Calculated properties

Q: What does HSE06 give for CuBi₅S₈ [C2]?
A: The theoretical band gap is 0.8 eV.

Task: estimate the HSE06 result for LaNi2O4 [C2/c].
Answer: theoretical band gap 2.1 eV